Simulation summary

Calculations on the reaction H2O → OH* + H* (dissociative adsorption) on bare alpha-quartz SiO2 (0001) with bridging-oxygen (siloxane) termination (A_cell = 1.44 nm²) with r2SCAN+rVV10 (remark: not checked against measurements) yield an adsorption energy prior to reaction (negative values indicate binding) of -0.21 eV and a reaction energy (from the separated reactants to the product, at the best site found) of 1.48 eV.
With HSE06-D3(BJ)//r2SCAN+rVV10, we obtain for the etch step (*Si)2SiF2 + HF(g) → (*Si)SiF3 + *SiH (HF breaking the Si-Si back bond; once the site has reacted with 1 F2) on Si(111) covered by 1 ML F (one per top Si atom) (1.15 nm² slab cell) (remark: not checked against measurements; an adsorbed atom starts beneath the surface) a pre-reaction adsorption energy, negative for a bound state of -0.13 eV and a lowest reaction energy found among the sites, separated reactants to product of -1.02 eV.